First-principles data

| Crystal | Case | Method | Remark | Result |
|---|---|---|---|---|
| bond-breaking step SiH4* → SiH3* + H* on silicon-precovered rhodium (111), 9.9 Si nm⁻² | slab cell with a surface area of 1.01 nm² | rev-vdW-DF2 | this method missed its lab check on clean surfaces' barriers | forward barrier E_a,fwd, referenced to the adsorbed reactant 0.33 eV; reverse E_a relative to isolated adsorbed products 1.36 eV; energy of the activated complex relative to the reactant in the gas phase 0.10 eV |
| the reaction Al(CH3)2Cl* → Al(CH3)2* + Cl* on Al-terminated Al3Ta(110) | - | optB88-vdW//rev-vdW-DF2 | the same calculation in rev-vdW-DF2 missed its lab check; the saddle is mainly another motion than the bond's breaking | forward barrier E_a,fwd, referenced to the adsorbed reactant 0.59 eV; energy of the activated complex relative to the reactant in the gas phase -0.89 eV |
| cyclo[C(CHCH3)CHCH(O)CHCHCH]* + * → cyclo[C(CHCH2)CHCH(O)CHCHCH]* + H* over Mo(111) | - | optB88-vdW//rev-vdW-DF2 | the same calculation in rev-vdW-DF2 missed its lab check | forward barrier E_a,fwd, referenced to the adsorbed reactant 0.45 eV |
| the reaction CH2CH* → CH2* + CH* on N/Ti-terminated TiN(100) | - | rev-vdW-DF2 | this method missed its lab check | forward barrier E_a,fwd, referenced to the adsorbed reactant 2.22 eV |
| reaction CHCHC* → C2H2* + C* on Si-terminated hexagonal MoSi2(10-11) | - | r2SCAN+rVV10//rev-vdW-DF2 | the same calculation in rev-vdW-DF2 missed its lab check; the saddle has no imaginary mode on a rigid slab; the barrier may be too low, as DFT didn't follow the whole path | forward barrier E_a,fwd, referenced to the adsorbed reactant 1.88 eV |
| SiO* → O* + Si* step on silicon-terminated TaSi2(10-12) | - | RPBE//rev-vdW-DF2 | - | forward barrier E_a,fwd, referenced to the adsorbed reactant 0.41 eV; energy of the activated complex relative to the reactant in the gas phase -1.63 eV |
| CO loss from cyclo[C(CC)CHCHC(CO)CHCH]* on Ru(10-11) to give cyclo[C(CC)CHCHCCHCH]* and CO* | - | optB88-vdW//rev-vdW-DF2 | the same calculation in rev-vdW-DF2 missed its lab check | forward barrier E_a,fwd, referenced to the adsorbed reactant 0.88 eV |
| the reaction NiI* → Ni* + I* on Al/Ni-terminated NiAl(110) | - | optB88-vdW//rev-vdW-DF2 | the same calculation in rev-vdW-DF2 missed its lab check | forward barrier E_a,fwd, referenced to the adsorbed reactant 0.43 eV |
| the reaction MoO(NH)(OH)* → MoO(OH)* + NH* on Mo/N-terminated β-Mo2N(001) | - | RPBE//rev-vdW-DF2 | - | forward barrier E_a,fwd, referenced to the adsorbed reactant 0.94 eV |
| the reaction CpH* → (Cp)* + H* on Si-terminated CoSi2(111) | - | rev-vdW-DF2 | this method missed its lab check | forward barrier E_a,fwd, referenced to the adsorbed reactant 1.00 eV; energy of the activated complex relative to the reactant in the gas phase -0.07 eV |
| the reaction CH3CH2CHC* → CH3CHCHC* + H* on W(110) | - | RPBE//rev-vdW-DF2 | - | forward barrier E_a,fwd, referenced to the adsorbed reactant 0.40 eV |
| cleavage of cyclo[C(CH2CH3)(SiI2)CHCHCHCH]* into (EtCp)* and SiI2* on the Ru/Si-terminated (110) facet of RuSi (structure type CsCl) | - | rev-vdW-DF2 | this method missed its lab check | forward barrier E_a,fwd, referenced to the adsorbed reactant 1.09 eV |
| the reaction cyclo[CH2CHCHCHCH2CHCHCH]* → cyclo[CH2CHCHCHCHCHCHCH]* + H* on Si-terminated PtSi(011) (axes b < a < c) | - | r2SCAN+rVV10//rev-vdW-DF2 | the same calculation in rev-vdW-DF2 missed its lab check | forward barrier E_a,fwd, referenced to the adsorbed reactant 0.85 eV |
| bond scission in Ta(HF)NF* to give TaNF* and HF* on the N-terminated ε-TaN(10-11) slab | - | rev-vdW-DF2 | this method missed its lab check; freeing the products takes more than this barrier; a reactant or product has no intact minimum | forward barrier E_a,fwd, referenced to the adsorbed reactant 0.33 eV |
| splitting of chemisorbed CH2C(CH)CH2 into adsorbed CH2C(C)CH2 and a hydrogen adatom on Al-terminated θ-CuAl2(001) | - | RPBE//rev-vdW-DF2 | the surface itself rearranges | forward barrier E_a,fwd, referenced to the adsorbed reactant 1.72 eV |
| dissociation of adsorbed SiH3CH3 into adsorbed SiH2CH3 and an adsorbed H atom on Ni-terminated δ-Ni2Si(100) (axes b < a < c) | - | rev-vdW-DF2 | this method missed its lab check; it probably has a faster way to split | forward barrier E_a,fwd, referenced to the adsorbed reactant 0.19 eV; energy of the activated complex relative to the reactant in the gas phase -1.61 eV |
| cyclo[C(CH2CH3)(SiCl)CHCHCHCH]* → cyclo[C(CH2CH3)(Si)CHCHCHCH]* + Cl* on Si-terminated IrSi(011) (b < a < c) | - | rev-vdW-DF2 | this method missed its lab check; the saddle has no imaginary mode on a rigid slab | forward barrier E_a,fwd, referenced to the adsorbed reactant 0.26 eV |
| the reaction cyclo[CH2CH2CHCHCH]* → CpH* + H* on Ni/Si-terminated NiSi(111) | - | optB88-vdW//rev-vdW-DF2 | the same calculation in rev-vdW-DF2 missed its lab check | forward barrier E_a,fwd, referenced to the adsorbed reactant 1.41 eV |
| elementary step BHCl* + * → BH* + Cl* on Ni(111) | - | r2SCAN+rVV10//rev-vdW-DF2 | the same calculation in rev-vdW-DF2 missed its lab check; the saddle has no imaginary mode on a rigid slab | forward barrier E_a,fwd, referenced to the adsorbed reactant 0.40 eV |
| reaction CH3C(CH2)CH3* → CH3C(CH2)CH2* + H* on Al-terminated RuAl(100) precovered with 1.9 tmm per nm² | 1.07 nm² cell, tmm: trimethylenemethane | optB88-vdW//rev-vdW-DF2 | the same calculation in rev-vdW-DF2 missed its lab check on clean surfaces' barriers | forward barrier E_a,fwd, referenced to the adsorbed reactant 1.00 eV; reverse E_a relative to isolated adsorbed products 1.36 eV; coverage-induced shift of the transition-state energy from its clean-surface value, both relative to the gas phase -0.01 eV |
| the reaction cyclo[C(CH2CH3)(O)CHCHCHCH]* → (EtCp)* + O* on Ir(211) | - | RPBE//rev-vdW-DF2 | - | forward barrier E_a,fwd, referenced to the adsorbed reactant 1.48 eV |
| SiI3N(CH3)2* → SiI2N(CH3)2* + I* on the Si-terminated C54-TiSi2(111) surface | - | r2SCAN+rVV10//rev-vdW-DF2 | the same calculation in rev-vdW-DF2 missed its lab check | forward barrier E_a,fwd, referenced to the adsorbed reactant 0.39 eV; energy of the activated complex relative to the reactant in the gas phase -0.51 eV |
| the reaction SiF2N(CH3)2* → N(CH3)2* + SiF2* on Co/Si-terminated CoSi(100) | - | RPBE//rev-vdW-DF2 | - | forward barrier E_a,fwd, referenced to the adsorbed reactant 0.83 eV |
| splitting of surface-bound SiH3N(C(CH3)(NCH3))(CH3) into surface-bound SiH2N(C(CH3)(NCH3))(CH3) and one hydrogen adatom on the (111) face of copper | - | RPBE//rev-vdW-DF2 | it probably has a faster way to split; the reactant is unbound in this method, so this means little | forward barrier E_a,fwd, referenced to the adsorbed reactant 0.03 eV |
| Al(CH3)Br2(ads) → AlBr2(ads) + CH3(ads) on γ-TiAl(110) with Al termination | - | RPBE//rev-vdW-DF2 | - | forward barrier E_a,fwd, referenced to the adsorbed reactant 0.36 eV; energy of the activated complex relative to the reactant in the gas phase -0.63 eV |
| N2* → 2 N* on Al/Ir-terminated IrAl(110) | - | RPBE//rev-vdW-DF2 | a much lower path may exist | forward barrier E_a,fwd, referenced to the adsorbed reactant 3.34 eV; energy of the activated complex relative to the reactant in the gas phase 3.14 eV |
| Al(C2H5)I2(ads) → Al(C2H5)I(ads) + I(ads) on Al3Sc(111) with mixed Al/Sc termination | - | r2SCAN+rVV10//rev-vdW-DF2 | the same calculation in rev-vdW-DF2 missed its lab check | forward barrier E_a,fwd, referenced to the adsorbed reactant 0.16 eV; energy of the activated complex relative to the reactant in the gas phase -2.25 eV |